| crystal | space group | theory | remark | ΔE_mix vs. R-3m Sc3Hf2N4 and R-3m Sc3Ti2N4 [meV atom⁻¹] |
|---|---|---|---|---|
| Sc3HfTiN4 | C2/m | GAM | doubtful: it includes the strain energy of another functional's geometry | 2.941 |